First-principles data

Calculations on BaYNiSe3 (Cmcm) with HSE06 hybrid DFT yield a calculated direct band gap of 1.24 eV.
With HSE06 hybrid DFT, we obtain for As2S5 (C2/c) a calculated direct band gap of 2.29 eV and a calculated electronic band gap Eg with SOC included of 2.18 eV. Experimentally, As2S5 (amorphous) has an optical gap of 2.2 eV (optical absorption edge).